Calculated properties

## tetragonal Al2CoNi2FeMn2 [P-4m2]
PET-OMat-S (machine-learned potential) results
lowest optical phonon at the zone centre (negative if imaginary): 134.3 cm⁻¹

## C7H9N [C2/c], at 3 GPa
rVV10 results
lowest optical phonon at the zone centre (negative if imaginary): 57.06 cm⁻¹

## rhombohedral Ga7As6Sb [R3m]
SevenNet-0 (machine-learned potential) results
lowest optical phonon at the zone centre (negative if imaginary): 24.58 cm⁻¹

## Fe2PtPd [Pmmm]
EAM (force field) results
lowest optical phonon at the zone centre (negative if imaginary): 81.75 cm⁻¹

## triclinic C9H11NO3 [P1]
r2SCAN+D3(BJ) results
lowest optical phonon at the zone centre (negative if imaginary): 75.40 cm⁻¹

## trigonal AlGeS3 [P-31m]
PET-OMAD-S+D3(BJ) (machine-learned potential) results
lowest optical phonon at the zone centre (negative if imaginary): 104.8 cm⁻¹

## orthorhombic Sc2Ge3 [Immm]
PET-MAD-S 1.6 (machine-learned potential) results
lowest optical phonon at the zone centre (negative if imaginary): -51.72 cm⁻¹

## CO2-III, pressure: 6 GPa
r2SCAN+D3(BJ) results
lowest optical phonon at the zone centre (negative if imaginary): 106.0 cm⁻¹

## zinc-blende GaSb [F-43m], -1.6% biaxial strain in the (001) plane
PET-OMAD-S (machine-learned potential) results
lowest optical phonon at the zone centre (negative if imaginary): 218.1 cm⁻¹

## MgMn4S3Se2 [R3m]
PBEsol results
remark: not the ground state
lowest optical phonon at the zone centre (negative if imaginary): 31.29 cm⁻¹

## orthorhombic Ni8Fe3Mn [Fmmm]
r²SCAN results
lowest optical phonon at the zone centre (negative if imaginary): 105.6 cm⁻¹

## tetragonal C4H12F2CuN20 [P4nc]
HSE06+D3(BJ) results
lowest optical phonon at the zone centre (negative if imaginary): 40.04 cm⁻¹

## trigonal Ti7PdGe4 [P-3m1]
MACE-MPA-0 (machine-learned potential) results
lowest optical phonon at the zone centre (negative if imaginary): -43.13 cm⁻¹

## orthorhombic Al2NiAgCo4 [Cmmm]
EAM (force field) results
lowest optical phonon at the zone centre (negative if imaginary): 74.27 cm⁻¹

## C10H4F3NO2S [P21/c], at 4 GPa
r2SCAN+D3(BJ) results
lowest optical phonon at the zone centre (negative if imaginary): 25.01 cm⁻¹

## tetragonal GaCu2Fe [P4/mmm]
LDA results
lowest optical phonon at the zone centre (negative if imaginary): 164.6 cm⁻¹

## trigonal InMoO4 [P-3m1]
PET-OMat-S (machine-learned potential) results
lowest optical phonon at the zone centre (negative if imaginary): 25.08 cm⁻¹

## triclinic C19H15NO6S4 [P-1], pressure: 0.5 GPa
rVV10 results
lowest optical phonon at the zone centre (negative if imaginary): 31.43 cm⁻¹

## tetragonal S [I4/mmm], pressure: 1 GPa
r2SCAN+D3(BJ) results
lowest optical phonon at the zone centre (negative if imaginary): 197.7 cm⁻¹

## tetragonal Ga3AgCa [I-4m2]
HSE06 results
lowest optical phonon at the zone centre (negative if imaginary): 68.57 cm⁻¹

## monoclinic LaNa2SbSe4 [P2/m]
PET-MAD-S 1.6 (machine-learned potential) results
lowest optical phonon at the zone centre (negative if imaginary): -50.94 cm⁻¹

## monoclinic GaAg2Au2 [C2/c]
SevenNet-l3i5 (machine-learned potential) results
lowest optical phonon at the zone centre (negative if imaginary): 19.96 cm⁻¹

## monoclinic ordered CaSi0.25Ge0.75 [Cm]
SevenNet-l3i5 (machine-learned potential) results
lowest optical phonon at the zone centre (negative if imaginary): 77.50 cm⁻¹

## rock-salt TlCl [Fm-3m], -2% (110) biaxial strain
GAM results
lowest optical phonon at the zone centre (negative if imaginary): 64.24 cm⁻¹
mean electronic relative permittivity: 3.839
long-wavelength refractive index (mean over directions): 1.959
experiment: unstrained TlCl (Pm-3m): electronic permittivity 5.1 (square of refractive index), refractive index 2.223 (at 650 nm, 298 K)

## rhombohedral In6BP2Sb5 [R3m]
PET-MAD-S 1.6 (machine-learned potential) results
lowest optical phonon at the zone centre (negative if imaginary): -117.2 cm⁻¹

## tetragonal TiW6Ta [P4/mmm]
HSE06 results
lowest optical phonon at the zone centre (negative if imaginary): 128.5 cm⁻¹

## orthorhombic ordered Ta1.5Nb0.5Si [Cmcm]
PET-OMAD-S (machine-learned potential) results
lowest optical phonon at the zone centre (negative if imaginary): 42.38 cm⁻¹

## tetragonal PdIr [I41/amd]
HSE06 results
lowest optical phonon at the zone centre (negative if imaginary): 136.4 cm⁻¹

## tetragonal Ni3Cu3Fe [I4mm]
PET-OMat-S (machine-learned potential) results
lowest optical phonon at the zone centre (negative if imaginary): 83.73 cm⁻¹

## hexagonal Ir6UGe6 [P6/mmm]
SevenNet-l3i5 (machine-learned potential) results
remark: not the ground state
lowest optical phonon at the zone centre (negative if imaginary): -58.40 cm⁻¹

## LaPtSbO6 [P312]
SevenNet-l3i5 (machine-learned potential) results
lowest optical phonon at the zone centre (negative if imaginary): 100.8 cm⁻¹

## rhombohedral GaLiPdBa [R3m]
PBEsol results
lowest optical phonon at the zone centre (negative if imaginary): 45.30 cm⁻¹